Computed values

According to r²SCAN ΔSCF on r²SCAN+rVV10 geometries, a Ti atom (in C9H21O3Ti; bonded to 3 O, and to 2 O of the surface) of reacted Ti(OiPr)4 (split into C9H21O3Ti (on O and Zr) and C3H7O (on Zr)) on bare monoclinic ZrO2(-111) (coverage 0.56 per nm²) (remark: its lab check passed, but had no case like this; its calibration, in a metal, may not carry over; other products may be lower; less sure, as electrons probably drifted into a level that the hole pulls down; less sure for a transition metal in a compound) has a core-level Ti 2p3/2 binding energy (from the vacuum level of the adsorbate-free surface, calibrated to one measured line) of 462.63 eV. At the rev-vdW-DF2//r²SCAN+rVV10 level, the etch step *OH + *OH → *O + H2O(g) (H2O forming from OH and a neighbouring OH; once the site has reacted with 2 HCl) on pristine IrO₂(110) surface (A = 1.20 nm² per surface cell) (remark: not checked against measurements; other bonds change too; the initial surface may have a lower form) shows a reaction energy (to the separated products, at the best site found) of 2.33 eV. At the HSE06 ΔSCF level, a Hf atom (bonded to 6 O at 1.97 to 2.40 Å; 3.1 Å from the defect's centre; 1.3 Å into the orthorhombic Hf0.5Zr0.5O2 from the interface) at an O vacancy with added N (charge +5; 1.4 Å into the amorphous SiO2 from the interface) in a stack of orthorhombic Hf0.5Zr0.5O2(100) on amorphous SiO2 (remark: atoms' shifts narrowly missed their lab check; one small model of the interface; the alloy is an ordered stand-in; includes a wider rearrangement of the stack; atoms move off their sites; the frozen core made Hf's shifts 21% too large in test molecules) shows a core-level Hf 4f binding-energy shift (relative to the same atom without the defect) of 1.16 eV. At the r²SCAN+rVV10 with HSE06 band edges level, a W_Bi center in monoclinic BiSbTe₃ (P2/m) (ordered alloy, under the most favorable growth conditions for the defect, Δμ_W = 0 eV and Δμ_Bi = -0.42 eV relative to the elemental phases) (remark: an unsure finite-size correction; a lower state may be missing; not checked against measurements) shows a formation energy with Fermi level at valence band top (charge -1) of 2.82 eV. According to HISS, a Mg_B center in c-BN (total magnetic moment 2 μB for q = +1 and 1 μB for q = 0) (remark: the carrier changes its orbital on the way; from an extrapolated curve; such barriers missed their lab check, and real ones can be far lower) has a classical capture barrier from the configuration-coordinate curves (hole capture at charge 0) of 0.07 eV and a Marcus capture barrier (hole capture at charge 0) of 0.07 eV. At the HSE06 level, a Ga vacancy near the interface of Si₃N₄ on polar Al₀.₂₅Ga₀.₇₅N (3.9 Å into the Al₀.₂₅Ga₀.₇₅N from interface 2 (N-face (0001̄) Al₀.₂₅Ga₀.₇₅N against Si₃N₄), site bonded to 4 N) (remark: one site in one model; this method missed its lab check) shows an isotropic N-14 hyperfine coupling of the atom with the most spin (charge state 0) of 11.6 MHz. At the r2SCAN level, an O atom (bonded to 2 In and 1 Ga; 3.21 Å from the defect) at an O vacancy holding one H (charge +1; as H on metal; the missing O was bonded to 2 In and 2 Ga; nearest metals Ga at 1.9 Å, Ga at 2.2 Å, In at 2.4 Å, In at 2.4 Å and Zn at 3.5 Å) in amorphous In-Ga-Zn oxide (In:Ga:Zn = 2:3:1) (remark: such values missed their lab check; a learned potential made the glass) shows a quadrupole coupling C_Q of ¹⁷O of 3.57 MHz and a field-gradient asymmetry η of 0.48. According to r2SCAN, O vacancy in amorphous In–Nb–O with a cation ratio In:Nb of 5:1 (averaged over sites, Fermi level at E_C, chemical potential from ½O₂) (remark: a learned potential made the glass; not checked against measurements; single trapped electrons weren't searched, and may be lower in hybrids; some of its traps are shallow in r2SCAN, and may ionise in a larger cell; at some sites another trap is over 1 eV lower) has a formation energy (charge 0) of 3.78 eV. According to DD-r²SCAN, the Hᵢ–Ta_Hf complex in monoclinic HfO₂ (P2₁/c) (energetically preferred configuration in each charge state) (remark: not checked against measurements) has a relaxation volume (charge -1, Fermi level at the valence band top) of 2.1 Å³ and a relaxation volume (charge -1, Fermi level at the conduction band bottom) of 0.8 Å³. According to harmonic transition-state theory on RPBE//rev-vdW-DF2, the elementary step *Si₃H₈ → *SiH₃SiH₂SiH₂ + *H on Si-terminated C54-TiSi₂(111) in the presence of 3.7 preadsorbed N(CH₃)₂ per nm² (lateral cell area: 1.36 nm²) (remark: an adsorbed state may be short-lived; it may split as it lands; the surface itself rearranges; the layer rearranges into a higher form than its reference, and a lower one may exist; the reactant is unbound in this method, so this means little) has a log10 of the forward rate constant in s⁻¹ (200 °C) of -7.6, a log10 of the forward rate constant in s⁻¹ (300 °C) of -4.4 and a log10 of the forward rate constant in s⁻¹ (400 °C) of -2.2. At the r2SCAN level, polar orthorhombic (Pca21) ZrO2 with Ga on 9.38% of the cation sites and V on 9.38% of the cation sites (stress-free, one quasi-random Zr26Ga3V3O64 cell, single domain, axis 1 the long one and 3 along the polarization as counted from fluorite) (remark: not checked against measurements; the polar phase is strongly distorted) shows a piezoelectric constant d33 of 1.0 pm/V, a piezoelectric constant d31 of -24.6 pm/V, a piezoelectric constant d32 of 0.5 pm/V, a piezoelectric constant d15 of -34.6 pm/V, a piezoelectric constant d24 of 10.5 pm/V and a piezoelectric constant d33,f of a clamped film (along c) of -3.49 pm/V. At the HSE06 ΔSCF level, an N atom (bonded to 1 H at 1.02 Å and 2 Si at 1.77 to 1.79 Å; bonded to the added H; 0.4 Å into the Si from the interface) at interstitial H (charge +1; 0.4 Å into the amorphous Si3N4 from the interface) in a stack of Si₃N₄ on (001)-oriented Si (remark: atoms' shifts narrowly missed their lab check; one small model of the interface; a bond of the stack has broken; includes this model's interface dipole) shows a core-level N 1s binding-energy shift (relative to the mean line inside the amorphous Si3N4 without the defect) of 0.75 eV. According to HISS, H at an interstitial site in amorphous Al-Sn-Zn oxide (Al:Sn:Zn = 1:2:4 at. ratio) (remark: a learned potential made the glass; leaves out levels buried in the valence band) has a standard deviation over sites of the filled Kohn-Sham level of H (charge -1) of 0.35 eV. At the r²SCAN+rVV10 level, the band of the symmetric Al-C stretch of CH3 bonded to Al (one mode per cell) at the reacting site after the step Hf-O-H* + AlMe3 → Hf-O-AlMe2* + CH4 (earlier: HfCl4 binds at O-H and loses Cl as HCl, then H2O replaces the grafted group's Cl with OH, releasing HCl (three times)) on α-cristobalite SiO2(101) with 4.9 single silanols per nm² (1.6 nm² cell) (remark: not checked against measurements; the product may have lower forms) shows an infrared intensity (per cell, field normal to the surface) of 5.5 km/mol. At the PBEsol ΔSCF on r²SCAN+rVV10 geometries level, a surface O atom (bonded to H and Ga, and to Al of the adsorbate; 0.1 Å below the adsorbate-free surface's top heavy atom; one of 2 alike) beside the adsorbed product of the step O-H* + AlCl3 → O-AlCl2* + HCl on OH-terminated β-Ga₂O₃(010) with 5.8 terminal and 5.8 bridging hydroxyls per nm² (adsorbate coverage of 0.73 per nm²) (remark: its lab check passed, but had no case like this; the product may have lower forms) shows a core-level O 1s binding energy (from the vacuum level of the adsorbate-free surface, calibrated to one measured line) of 537.56 eV and a core-level O 1s binding-energy shift (relative to the substrate's own line) of 1.79 eV. At the PBEsol ΔSCF on r²SCAN+rVV10 geometries level, a C atom (in CH3; bonded to 3 H, and to 3 Ta of the surface; one of 2 alike) of reacted InMe3 (split into CH3In (on Ta) and 2 × CH3 (on Ta)) on clean Ta(110) surface (adsorbate coverage of 0.81 per nm²) (remark: not checked against measurements; other products may be lower) shows a core-level C 1s binding-energy shift (relative to C bonded to 3 H and In in gaseous InMe3, after adding the adsorbate-free surface's work function) of -0.34 eV. At the HSE06 level, an O vacancy with 2 neighboring O replaced by 2 N, near the a-HfO₂/a-In₂O₃ interface (a-In₂O₃ side of interface 1, d = 2.4 Å) (remark: one site in one model; the defect moves or rebonds away from this site) shows a net spin moment (charge state +5) of 1 μB and a largest Hirshfeld spin of one atom, on N (charge state +5) of 0.53 μB. At the HSE06 level, interstitial Si in diamond cubic Si (Fd-3m) (net spin 1 μB at charge +1 and 0 μB at charge 0, in a metastable form at charge 0) (remark: one charge is never the lowest (negative U); such energies were too low in their lab check) shows a vertical emission energy if radiative (electron capture at charge +1) of 0.20 eV, a vertical photoionization energy (electron release from charge 0) of 0.83 eV, a vertical emission energy if radiative (hole capture at charge 0) of 0.31 eV and a vertical photoionization energy (hole release from charge +1) of 0.94 eV. At the HSE06 on r²SCAN geometries level, an ordered substitutional alloy with C occupying 1/8 of the P sites in InP (F4̄3m) (In₈P₇C (F4̄3m), uncharged cell, pure shear stress on (111) along [112̄], other stresses zero) (remark: on a coarse k-mesh that may miss the band edges) shows a band gap (from the highest filled to the lowest empty level, so zero if the guest adds carriers, at r2SCAN's highest stress) of 0.00 eV. At the r²SCAN on HSE06 geometries level, the Oᵢ–Ge_Y complex in cubic Y₂O₃ (charge +2, spin 1/2, on the Y site with 6 O at a mean 2.28 Å, about C1 symmetry, nucleus: O with 3 Y at 2.26 to 2.35 Å and 1 O at 2.58 Å, with the most spin) shows a quadrupole coupling eQVzz/h of ¹⁷O of -12.7 MHz and a net spin on the atom (in its Voronoi cell) of 0.732 electrons. According to r²SCAN+rVV10 with PBEsol's Born charges and ε∞, perovskite-type SrTiO₃ in which barium replaces 4 of the strontium atoms in 8 formula units (one quasi-random cell, (110) film at -2% biaxial strain, space group Ama2, pseudocubic axes a ≤ b, single domain at 0 K and fixed strain) (remark: this method missed its lab check; for one orientation of the dopants; seems to include a switch that may be irreversible; the cell is polar, so this may be a frozen ferroelectric's response; omits the quantum motion that keeps real SrTiO3 non-polar) has a permittivity between fields of ±1 MV/cm (normal to the film) of 355, a polarization induced by 1 MV/cm (normal to the film, in the stiffer sense) of 5.25 μC/cm² and an energy density stored at 1 MV/cm (normal to the film, in the stiffer sense) of 2.46 J/cm³. At the HSE06 level, an O vacancy with added 2 Cl near the interface of SiO2 on Si(001) (model 2) (located in Si, interface 1 at a distance of 0.8 Å) (remark: one site in one model; one charge is only metastable; the passivant doesn't stay bonded at the defect; includes a wider rearrangement of the stack; this method missed its lab check) shows a transition level above valence band of Si (0/-2) of 1.81 eV. At the r²SCAN+rVV10 level, GaN(10-10), with one NH2 on each top Ga and one H on each top N, after adsorbing 2.0 HF per nm² (0.99 nm² cell) shows a mean Bader charge before the modification (surface Ga bonded to 1 F of the added atoms) of 1.69 e, a mean Bader charge after the modification (surface Ga bonded to 1 F of the added atoms) of 1.78 e, a mean length of the intact back bonds to N before the modification (surface Ga bonded to 1 F of the added atoms) of 1.954 Å and a mean length of the intact back bonds to N after the modification (surface Ga bonded to 1 F of the added atoms) of 1.926 Å. At the rev-vdW-DF2 level, an ordered monolayer of the phosphonic acid C10H6F17O3P (R-PO(OH)2 → RPO3H* + ½ H2, R = 1H,1H,2H,2H-perfluorodecyl) on bare θ-TaN(0001), ending in Ta (2.69 molecules per nm², 1 per cell) (remark: not checked against measurements) shows a work function of the uncoated surface of 5.29 eV.